Calculated properties

crystal; symmetry; theory; result
Hg2AgBSe4; I-4, tetragonal; GW (G0W0 from HSE06); theoretical band gap 0.84 eV
RhSrGeSi2; I4mm, tetragonal; r2SCAN; "mean Bader charge (Sr) 1.36 e; mean Bader charge (Rh) -1.33 e; mean Bader charge (Ge) -0.50 e; mean Bader charge (Si) 0.24 e"